Computed values

| Crystal | System | Functional | Remark | Segregation energy relative to a substitutional site in bulk Cu (negative = favorable segregation) [eV] |
|---|---|---|---|---|
| Pd at the Σ3 (111)[1-10] symmetric tilt grain boundary in fcc Cu | substituting for Cu 2.1 Å from the boundary plane, one solute atom per 0.66 nm² | DFT (r2SCAN) | this method missed its lab check | 0.02 |